With DFT (r2SCAN), we obtain for Ba3Au2In7 [R-3m] a mean density of states in a window of roughly ±0.4 eV centred on E_F of 0.468 states/eV per atom.

With hybrid DFT (HSE06), we obtain for the (100) surface of CdHg2STe2 [Imm2] (11.2 Å film) a theoretical minimum direct band gap of 1.146 eV.

Calculations on the (010) surface of Ag2SiTe3 [Cmc21] (11.4 Å film) with mTASK yield a theoretical minimum direct band gap of 1.623 eV.

Calculations on Fe₂GeO₅ (0 0 1) [Cmcm, orthorhombic] (4.7 Å film) with DFT (r2SCAN) yield a mean density of states in a window of roughly ±0.2 eV centred on E_F of 0.314 states/eV per atom, a spin polarization P close to the Fermi level of 99.95 % and a largest atomic spin magnetic moment of 3.244 μB.